Simulation summary

* Ca2CrTaO6 (C2/m), Ni_Cr, 1 in 4: DD-r²SCANH (remark: not the ground state) theoretical largest energy gap near the Fermi level 3.020 eV, theoretical gap between the highest occupied and lowest unoccupied levels 0.214 eV, net μ_spin per cell 10 μ_B, largest local magnetic moment (spin contribution) 2.529 μ_B
* HfZr2TiN4 (P4mm): r2SCAN meta-GGA cell length a 3.187 Å, unit cell dimension c 8.977 Å, D_calc 8.466 g/cm^3, average nearest-neighbor distance 2.186 Å, shortest interatomic distance 2.138 Å